HSE06 (partly with r²SCAN force constants) + T-matrix and Boltzmann transport run on zinc-blende aluminium phosphide (space group F-43m), O_P, charge state +1, off-center O, free-carrier scattering neglected, defect concentration 1×10²⁰ cm⁻³ (remark: the same calculation in r2SCAN missed its lab check on dopants that give free carriers; the defect's scattering is probably a little low) finished: lattice thermal conductivity at 300 K (free paths limited by boundaries to 20 nm) = 10.3 W/(m K), lattice thermal conductivity at 300 K (free paths limited by boundaries to 100 nm) = 19.9 W/(m K), lattice thermal conductivity at 300 K (free paths limited by boundaries to 1000 nm) = 33.6 W/(m K)
DFT-PBEsol run on tetragonal pentatungsten trisilicide (remark: not checked against measurements) finished: electron-phonon coupling constant λ = 0.593, transport electron-phonon coupling constant λ_tr (along a) = 0.568, transport electron-phonon coupling constant λ_tr (along c) = 0.605, logarithmic average phonon energy ω_log = 16.2 meV
RPBE//rev-vdW-DF2 run on CpH adsorbed on Pt(111) (remark: the same calculation in rev-vdW-DF2 missed its lab check on binding energies) finished: harmonic free energy of adsorption at 10 Pa (200 °C) = 0.58 eV, harmonic free energy of adsorption at 10 Pa (300 °C) = 0.87 eV, harmonic free energy of adsorption at 10 Pa (400 °C) = 1.16 eV
DFT (LDA) run on Hf0.75Zr0.25O2 in the polar orthorhombic phase (space group Pca2_1, No. 29) with uncompensated V_O on 4.69% of O sites, zero stress, single Hf24Zr8O61 SQS, single domain, axis 1 ∥ long axis, axis 3 ∥ P (fluorite reference) (remark: not checked against measurements) finished: elastic constant C44 = 89 GPa, elastic constant C55 = 94 GPa, elastic constant C66 = 134 GPa
ωB97X-D3(BJ) run on gaseous MoCl4(NEt2)⁻, triplet, anion of: tetrachloro(diethylamido)molybdenum finished: zero-point energy = 3.961 eV
rev-vdW-DF2 run on RuCl2(CO)3 adsorbed on Ru/Si-terminated CsCl-type RuSi(110) finished: Ru-Cl bond length within the adsorbate = 2.54 Å
DD-PBE0 run on single F-for-O substitution in a low-density model of amorphous InGaZnO4 at 5.24 g/cm³, oxygen site, original nearest neighbors: Zn 2.00 Å, In 2.04 Å, In 2.05 Å (remark: a learned potential made the glass; not checked against measurements; one site in one model) finished: transition level below conduction band (+1/-1) = -0.03 eV
ωB97M-V without VV10//ωB97X-D3(BJ) run on gaseous Ge(SH)2, name: bis(sulfanyl)germanium (remark: not checked against measurements) finished: mean static electronic polarizability = 11.8 Å³